Simulation summary

We ran DFT-r2SCAN on Cr_i in Mo3Si (Pm-3n) and found that its partial charge on chromium from Bader analysis is 0.05 e, its magnetic moment on the Cr atom is 0 μ_B, its relaxation volume is 18.4 Å3, its nearest Cr–Mo separation is 2.20 Å and its nearest Cr–Si separation is 2.31 Å.
When chromium on the platinum sublattice at the γus configuration for (111) slip by 1/6[11-2] in Pt (Fm-3m) is calculated with DFT-r2SCAN (remark: this method probably overstates the magnetism), the chromium Bader net charge at the nearest site to the fault plane is 1.20 e, the nearest-neighbor distance of Cr on the site nearest the fault plane is 2.74 Å, the Q_Bader(Cr), far from the fault is 1.22 e, the nearest-neighbor distance of Cr far from the fault is 2.743 Å and the ΔV_rel at a site remote from the fault plane is -1.8 Å3.
We ran DFT-r2SCAN on chromium diffusion by exchange with a vacancy in TaB2 (P6/mmm) (Ta-site substitutional–vacancy pair, vacancy also on the Ta site) and found that its chromium Bader net charge in the minimum-energy state is 1.08 e, its magnetic moment of Cr in the lowest-energy state is 2.76 μ_B, its ground-state relaxation volume is -6.3 Å3, its nearest chromium-boron separation in the lowest-energy state is 2.40 Å and its nearest chromium-tantalum separation in the lowest-energy state is 3.09 Å.